{"compound": "BaSrBi10", "space_group": "C2/m", "method": "GGA-PBEsol", "lattice parameter a [angstrom]": 8.664, "unit cell dimension b [angstrom]": 11.10, "length of lattice vector c [angstrom]": 8.601, "density [g/cm3]": 9.782, "average nearest-neighbor distance ⟨dNN⟩ [angstrom]": 3.223, "conventional unit cell angle β [deg]": 108.1}
{"compound": "Nb3Bi", "space_group": "Pm-3n", "method": "r²SCAN", "cell volume per atom [A^3/atom]": 19}
{"compound": "rhombohedral YZnAsO", "space_group": "R-3m", "method": "r²SCAN", "E_form [eV/atom]": -2.1}
{"compound": "tetragonal Fe2CoPtNi2", "space_group": "P4mm", "system": "biaxially strained by -0.8% in the (110) plane", "method": "HISS", "remark": "doubtful: it relaxed to a cell whose proportions differ from the given one's by over 8%", "cell volume per atom [A^3/atom]": 13}
{"compound": "Ta2Nb3HfC6", "space_group": "P3m1", "method": "GGA-PBEsol", "K0 [GPa]": 316}
{"compound": "tetragonal ordered Hf0.5Zr0.5WV2Ge2", "space_group": "I4mm", "method": "SCAN", "E_form [eV/atom]": -0.4}
{"compound": "orthorhombic NiAgC4N4", "space_group": "Cmcm", "method": "DFT-LDA", "magnetic moment [μB/atom]": 0.0}
{"compound": "MgPtZnIn", "space_group": "F-43m", "method": "GGA-PBEsol", "electronic density of states near the Fermi level (within about 0.2 eV) [states/eV per atom]": 0.294, "avg. Fermi velocity vF [10⁵ m/s]": 10.91, "Drude plasma energy ħω_p averaged over directions [eV]": 7.381, "direction-averaged ρλ [10⁻¹⁶ Ω m²]": 10.02}